Calculated properties

Crystal, Space group, System, Functional, Remark, Result
diamond cubic Si, Fd-3m, "As on Si's site next to interstitial N, charge +1, spin 1/2, about C1 symmetry, nucleus: Si with 1 N at 1.74 Å and 3 Si at 2.29 to 2.63 Å, with the most spin", HSE06, this charge is never the stable one; the isotropic part lacks core polarization, smallest-magnitude principal value of the ²⁹Si hyperfine tensor -126 MHz; ²⁹Si A-tensor principal component of second-largest magnitude -127 MHz; largest-magnitude principal component of A(²⁹Si) -276 MHz
2H-MoSe₂, P6₃/mmc, Mo-site Mg (Mg_Mo), DD-RSH-CAM, -, "shortest Mg–Se separation, defect charge 0 2.60 Å; displacement of Mg from the lattice site in charge state 0 0.02 Å; shortest Mg–Se separation, defect charge -1 2.60 Å; displacement of Mg from the lattice site in charge state -1 0.03 Å; shortest Mg–Se separation, defect charge -2 2.60 Å; displacement of Mg from the lattice site in charge state -2 0.05 Å"
Ru(C2H4)Cp(CO)2 adsorbed on Ru(0001), -, -, rev-vdW-DF2, -, intramolecular Ru–O bond length of the adsorbed species 2.24 Å; maximum C-O bond length within the adsorbate 1.25 Å
electron-impact fragmentation of SeCl(NCO) gas into the positive ion SeCl⁺ and the negative ion NCO⁻, -, -, r²SCAN-D4//ωB97X-D3(BJ), not checked against measurements, thermodynamic energy threshold E_thr at 0 K 8.29 eV
amorphous SiO2 with 4.1 OH per nm², -, "band of the antisymmetric deformation of CH3 bonded to Si (4 modes per cell) at the reacting site after the step O-H* + SiMe3(NMe2) → O-SiMe2(NMe2)* + CH4, 1.5 nm² cell", r²SCAN+rVV10, "such values missed their lab check in r2SCAN+rVV10; one small patch, and a learned potential made the glass; noisy force constants; the product may have lower forms", intensity-weighted mean harmonic frequency 1445 cm-1; harmonic frequency ω of the deuterated analog (D for H) 1042 cm-1
ZrN, Fm-3m, "Ru migration by the vacancy mechanism, on N's site, paired with a vacancy of N", r2SCAN, not checked against measurements, impurity–vacancy binding energy (positive if attractive) 0.02 eV
Be₃Ta, R3̄m, structure optimized with r2SCAN, HSE06 + Boltzmann transport with a constant mean free path, the same calculation in r2SCAN missed its lab check; the mean Hall coefficient's sign depends on the scattering that is assumed, "ordinary Hall effect (OHE) coefficient in a weak a-axis magnetic field at 295 K (negative for electrons) -0.436 ×10⁻¹⁰ m³/C; low-field ordinary R_H (295 K, H ∥ c) -2.35 ×10⁻¹⁰ m³/C; ordinary R_H at 295 K (low-field limit, directional average, negative if electron-like) -1.07 ×10⁻¹⁰ m³/C"
wurtzite-structure GaN with 33.3% of its cation sites occupied by Y, -, "(0001) film, biaxial strain ε = +2%, one quasi-random cation arrangement in a Ga₃₂Y₁₆N₄₈ cell", r2SCAN, not checked against measurements, stiffened longitudinal acoustic velocity along c 6.46 km s⁻¹
the gas-phase dissociation V(NH2)3⁺ → V(NH2)2⁺ + NH2, -, -, ωB97M-V//ωB97X-D3(BJ), not checked against measurements, ΔE of dissociation at 0 K 3.33 eV
reactant complex of the gas-phase oxidative addition MoCp(CO)(NO) + HI → MoHCpI(CO)(NO), -, S = 0, ωB97M-V//ωB97X-D3(BJ) (ωB97X-V for some structures), not checked against measurements, 298 K enthalpy referenced to the isolated reactants -94.1 kJ mol⁻¹
gaseous ZnMe(OH), -, name: hydroxo(methyl)zinc, binary-encounter-Bethe (BEB) theory on Hartree-Fock orbitals with an ωB97M-V threshold, not checked against measurements, electron-impact ionisation rate coefficient for Maxwellian electrons at kT = 2 eV 1.2e-16 m³/s; electron-impact ionisation rate coefficient for Maxwellian electrons at kT = 3 eV 1.1e-15 m³/s; electron-impact ionisation rate coefficient for Maxwellian electrons at kT = 5 eV 8.1e-15 m³/s; electron-impact ionisation rate coefficient for Maxwellian electrons at kT = 10 eV 4.6e-14 m³/s
amorphous InGaZnO4 with 6.9 OH per nm², -, "reaction OH* + N2H4 → NHNH2* + H2O (surface group's replacement), 1.16 nm² cell", r²SCAN+rVV10, one patch of a glass that a learned potential made, "E_HOMO − E_vac of the slab after the reaction step with any gaseous product removed -5.16 eV; E_LUMO − E_vac of the slab after reaction, with any gaseous byproduct removed -3.33 eV; post-step minus pre-step surface dipole moment per cell (outward positive, any released gas excluded) 0.42 e Å"
clean GaN(101̄0) surface with one substitutional aluminum atom at the nearest like top-layer site not directly bonded to the reacting site, -, "reaction NH3(g) → NH2* + H* (dissociative adsorption; NH2 goes to the Ga atom and H to the N atom) at two bonded surface atoms (bare Ga and bare N), 1.32 nm² surface cell", r²SCAN+rVV10, -, "ZPE correction to the transition state energy, referenced to the separated reactants -0.02 eV; zero-point energy correction to the reaction energy from the separated reactants to the product 0.08 eV"
hydroxylated m-ZrO₂(1̄11) slab carrying 4.5 bridging OH per nm², -, "reaction O-H* + Hf(NO3)4 → O-Hf(NO3)3* + HNO3, 1.33 nm² supercell", r²SCAN+rVV10, not checked against measurements, "ΔE, separated reactants → adsorbed products -2.08 eV; overall energy change of reaction from isolated reactants to isolated products -1.03 eV; net reaction energy with reactants and products at infinite separation and the surface annealed -1.53 eV; E_des of the gaseous product 1.05 eV"
dicobalt hexacarbonyl tert-butylacetylene adsorbed on bare AlN(10-10), -, "coverage 0.59 per nm², intact", r²SCAN+rVV10, "at best metastable, as a reacted form is lower in r2SCAN+rVV10", net QTAIM charge of the adsorbate -1.30 e; adsorption-induced vacuum level shift -0.23 eV
Mo, Im3̄m, "isolated [110] nanowire with a diameter of 1.04 nm, made, periodic cell containing 24 atoms", r2SCAN, "magnetic here, unlike the bulk, perhaps spuriously", maximum magnetic moment per atomic site 0.17 Bohr magnetons; minimum local magnetic moment (negative if antiparallel to the largest) -0.04 Bohr magnetons; sum of local magnetic moments per 24-atom cell 0.64 Bohr magnetons